1. intermetallic BaMg$_4$Zn (space group Pmma, #51): r2SCAN magnitude of the Zn quadrupole coupling constant 6.15 MHz, highest Zn NQR frequency 1.65 MHz
2. K$_2$Pt(H$_2$O$_2$)(CN)$_4$ (space group C2/c, #15): r2SCAN magnitude of the O quadrupole coupling constant 17.3 MHz, highest O NQR frequency 4.77 MHz, V$_{zz}$(H) 3.06 ×10²¹ V/m², (V$_{xx}$ − V$_{yy}$)/V$_{zz}$ at the H site 0.23, magnitude of the H quadrupole coupling constant 0.211 MHz, highest H NQR frequency 0.171 MHz
3. KHgCoCl5 (space group C2/c): r2SCAN+U+rVV10 magnitude of the Co quadrupole coupling constant 18.3 MHz, highest Co NQR frequency 3.63 MHz
4. La$_2$MnO$_6$ (lanthanum manganese oxide) (space group C2/c, #15): r2SCAN+U magnitude of the Mn quadrupole coupling constant 63.2 MHz, highest Mn NQR frequency 18.9 MHz